Calculated properties

S_i diffusion in aluminium [Fm-3m] was studied in RPBE + harmonic transition-state theory on rescaled r²SCAN geometries and vibrations (remark: not checked against measurements; the barrier differs much at the rougher settings that chose the path; most of the impurity would be trapped at vacancies, so a measured diffusivity would be lower), where its log10 diffusivity (m²/s, T = 100 °C) equals -12.3, its log10 diffusivity (m²/s, T = 400 °C) equals -9.6, its log10 diffusivity (m²/s, T = 800 °C) equals -8.4, its activation energy for diffusion from the Arrhenius slope at 400 °C equals 0.44 eV and its base-10 logarithm of the Arrhenius prefactor for diffusion in m²/s at 400 °C equals -6.3. Within PBEsol ΔSCF on r²SCAN+rVV10 geometries, a Xe atom (no bond to the surface) of reacted XeF2 (split into Xe (with no bond to the surface), F (on Ga) and F (on As)) on bare (110) face of GaAs (coverage 0.74 × 10¹⁴ cm⁻²) (remark: not checked against measurements; other products may be lower) is found to have a xenon 3d5/2 core-electron binding energy shift (ΔCEBE) from Xe bonded to 2 F in gaseous XeF2 of -4.39 eV. hafnium metal [P63/mmc] ((10-10)[-12-10] shear loading, all other σij = 0) was studied in r²SCAN, where its G (small strain) equals 62 GPa. Within HISS, the (N_C + V_Si) complex in 4H-carborundum (at the h site of C and the k site of Si, spin moment 1 μB in charge state -2 and 0 μB in charge state -3) (remark: such values missed their lab check) is found to have a vertical emission energy for radiative electron capture at charge state -2 of 0.13 eV, an E_abs for electron photoemission to the conduction band from q = -3 (vertical) of 1.07 eV, a vertical emission energy for radiative hole capture at charge state -3 of 2.61 eV and an E_opt (vertical), hole photoionization to the valence band from charge -2 of 3.55 eV. Within LAK ΔSCF on r²SCAN geometries, an O atom (neighbours In at 2.10 Å (which has 5 O), In at 2.18 Å (5 O), In at 2.19 Å (3 O), In at 2.29 Å (5 O); 2.51 Å from the defect) at an O vacancy holding two H (charge 0; as two H on metals; the missing O was bonded to 4 In; nearest metals In at 2.1 Å, In at 2.2 Å, In at 2.4 Å, In at 2.9 Å and In at 3.9 Å) in glassy In2O3 (remark: not checked against measurements; a learned potential made the glass) is found to have an O 1s BE shift vs. mean O BE of the defect-free film of 0.23 eV. CO release from adsorbed Rh(acac)(CO)2, leaving Rh(acac)(CO)* and CO*, over Rh(211) at a precoverage of 7.9 NH per nm² (1.78 nm² cell, acac: acetylacetonate) was studied in RPBE//rev-vdW-DF2 (remark: the barrier may be too high, as the path starts above the reactants' lowest state; the layer rearranges into a higher form than its reference, and a lower one may exist), where its forward barrier Ea,fwd, referenced to the adsorbed reactant equals 0.57 eV and its transition-state energy relative to the gas-phase reactant equals 0.58 eV. Within rev-vdW-DF2, ZrSSe over PtSe2 (Se, Zr and S planes from the bottom up) under AbC AbC-to-AbC BcA sliding (site order bottom to top, uppercase = anion, coherently strained layers) (remark: not checked against measurements) is found to have a cell parameter a of 3.713 Å, a change in the electrostatic potential offset (upper vacuum plateau minus lower) of 0.1 mV and a 2D ferroelectric polarization (half the magnitude of the out-of-plane dipole change per area on switching) of 0.000 pC/m. Within r²SCAN+rVV10, a C atom (bonded to O and Mo, and to La of the surface) of intact adsorbed Mo(CO)6 on bare hexagonal La2O3(0001) (coverage 0.83 per nm²) (remark: a bond of the surface opens) is found to have a C–O bond length of 1.17 Å, a C–Mo bond length of 1.98 Å, an adsorbate–surface C–La bond length of 3.06 Å and a vertical position with respect to the top non-H surface atom prior to adsorption of 2.1 Å. Within DD-r²SCAN, Cl on O's site in monoclinic ZrO2 [P21/c] (on the O site with 3 Zr neighbours at a mean 2.09 Å, net spin 1 μB at charge 0 and 0 μB at charge -1) (remark: a lower electronic state was found; the host also self-traps holes; such values missed their lab check) is found to have a vertical emission energy for radiative hole capture at charge state -1 of 4.98 eV. Within r²SCAN ΔSCF on HSE06 geometries, an O atom (bonded to 3 Al at 1.87 to 1.90 Å; 5.0 Å from the defect's centre; 4.5 Å into the amorphous Al2O3 from the other interface) at an O vacancy (charge +2; 6.7 Å into the amorphous Al2O3 from the interface) in a stack of Al2O3/Si(001) (remark: atoms' shifts narrowly missed their lab check; one small model of the interface; includes a wider rearrangement of the stack; atoms move off their sites) is found to have an O 1s core-level shift relative to the same atom in the defect-free structure of 2.38 eV. the reaction Si3H8* → SiH3SiH2* + SiH3* on Si-terminated C54-TiSi2(111) precovered with 10.3 CH3 per nm² (1.36 nm² cell) was studied in harmonic transition-state theory on optB88-vdW//rev-vdW-DF2 (remark: the same calculation in rev-vdW-DF2 missed its lab check on clean surfaces' barriers; the surface itself rearranges; it may split as it lands; the layer has a lower arrangement that the search missed; may include a further rebuilding of the surface; only an estimate, as no saddle converged), where its log10 of the forward rate constant in s⁻¹ at 200 °C equals -18.1, its log10 of the forward rate constant in s⁻¹ at 300 °C equals -12.7 and its log10 of the forward rate constant in s⁻¹ at 400 °C equals -8.8. Within ωB97M-V/SMD//B3LYP-D4 with 12 explicit outer waters, the reaction [VO2(H3PO4)(H2O)3]⁺ + H3PO4 ⇌ [VO(H2PO4)(H3PO4)(OH)(H2O)2]⁺ + H2O in aqueous solution (ligand, in any protonation state: phosphate) (remark: not checked against measurements, and ωB97M-V/SMD's mean absolute error on binding constants is 2.5 log units; a species often fell apart among outer waters) is found to have a log K at 25 °C of -0.9 and a standard Gibbs free energy of reaction at 25 °C of 5.4 kJ/mol. Within r²SCAN+rVV10//rev-vdW-DF2, the reaction Al(CH3)2Cl* → Al(CH3)Cl* + CH3* on Al/Ni-terminated NiAl(110) precovered with 3.0 (EtCp) per nm² (supercell area of 1.64 nm²) (remark: the same calculation in rev-vdW-DF2 missed its lab check on clean surfaces' barriers; it binds differently on the clean surface; the clean surface's cell may differ in width) is found to have a transition-state destabilisation relative to the clean surface, both energies referenced to the gas (positive = less stable) of 1.49 eV. an isolated slab with 6 metal-atom layers built from bulk P21/c Hf0.5Zr0.5O2 in the (-111) orientation (alternating Hf/Zr cation planes, unpassivated, 1 Mg_Hf + 1 V_O per 44 Å² surface cell, dopants in the subsurface (second) cation layer) was studied in PBEsol on r²SCAN+rVV10 geometries (remark: not checked against measurements; includes a move of the O vacancy to the surface), where its solution energy of Mg taking up rock-salt MgO and giving off monoclinic HfO2 equals 1.230 eV per Mg and its change in E_vac(dopant side) − E_vac(far side) due to doping equals -0.65 eV. Within rev-vdW-DF2, SiHCl3 adsorbed on Si-terminated tetragonal MoSi2(112) precovered with 8.1 Cl per nm² (1.24 nm² cell) (remark: this method missed its lab check on clean surfaces; the surface itself rearranges; the layer has a lower arrangement that the search missed; may include a further rebuilding of the surface) is found to have an Ead (negative = bound) of -0.39 eV and a ΔE_ads relative to the clean surface (positive = weaker adsorption) of 0.00 eV. Y on Zr's site next to Y on Zr's site in ZrSiO4 [I41/amd] (charge -1, spin 1/2, about Cs symmetry, nucleus: Zr with 8 O at 2.12 to 2.30 Å, 4.1 Å from the atom with the most spin) was studied in PBEsol on HSE06 geometries, where its e²qQ/h (⁹¹Zr) equals -21.8 MHz and its Voronoi spin population of the atom equals -0.001 electrons. Within rev-vdW-DF2, CH3NH2 on the Al/Cu-terminated (101) facet of the θ phase of CuAl2 (remark: this method missed its lab check) is found to have an Ead (negative = bound) of -1.06 eV and a ΔEf (vs. CH4(g), NH3(g), H2(g)) of -0.02 eV. antipolar orthorhombic (Pbca) Hf0.5Zr0.5O2 with S on 6.25% of the anion sites (zero pressure, one Hf16Zr16O60S4 SQS) was studied in HSE06 on r²SCAN+rVV10 geometries (remark: not checked against measurements), where its total energy difference with respect to the polar Pca2_1 polymorph equals -12.7 meV per formula unit. The 11 non-hydroxyl O atoms (those within 4 Å of the defect) at interstitial H (charge -1; as a hydroxyl; nearest metals Ga at 2.2 Å, Zn at 2.5 Å, Ga at 2.5 Å, Ga at 2.7 Å and Ga at 3.1 Å) in amorphous gallium zinc oxide with an atomic Ga:Zn ratio of 5:1 was studied in r²SCAN (remark: not checked against measurements; a learned potential made the glass; metals trap two of the electrons; includes a lasting rearrangement of the glass; without the cell's charged background, about 0.2 eV higher per unit of positive charge), where its average O 1s XPS binding-energy shift (initial-state approximation, referenced to the same atoms without the defect) equals -0.22 eV. Within r²SCAN-D4//ωB97X-D3(BJ), the gas-phase protolysis B(CH3)3 + N2H4 → B(CH3)2(NHNH2) + CH4 (remark: the same calculation in ωB97M-V missed its lab check on activation energies) is found to have a ΔH‡(298 K) relative to separated reactants on the singlet surface of 67.8 kJ/mol. The reaction Si(SiH3)4(g) → Si(SiH3)3* + SiH3* (dissociative adsorption) at two bonded surface atoms (bare Si and bare Si) on otherwise hydrogen-terminated Si(110) surface (cell area 1.25 nm²) was studied in r²SCAN+rVV10, where its Si-Si distance at the transition state (a bond that the reaction forms, shorter of two) equals 2.40 Å, its Si-Si distance at the transition state (a bond that the reaction forms, longer of two) equals 2.64 Å and its Si-Si distance at the transition state (a bond that the reaction breaks) equals 2.53 Å. H interstitial defect in amorphous InGaZnO4 (168-atom supercell, sample 2) was studied in HISS + transition-state theory with r²SCAN prefactors (remark: a learned potential made the glass; the activation energy is too high, to judge by measurements), where its lg(D / cm² s⁻¹) at 100 °C for q = +1 equals -16.8. Within TASK on r²SCAN geometries, MgZnO2 (Pmc21) with In replacing 6.25% of the Mg atoms, i.e. 1.3×10²¹ In atoms per cm³ (ordered-alloy model without spin-orbit coupling, periodic arrangement of neutral dopant atoms, undoped bulk r2SCAN cell dimensions) (remark: not checked against measurements) is found to have a Fermi energy measured from the bottom of the conduction band in the dopant-free host with as many added electrons and a uniform neutralizing background of 1.032 eV. Within CCSD(T)//ωB97X-D3(BJ), the gas-phase dissociative electron attachment e⁻ + BMe(NMe2)2 → BMe(NMe2) + NMe2⁻ (remark: not checked against measurements) is found to have a reaction threshold energy from thermochemistry at 0 K of 4.17 eV.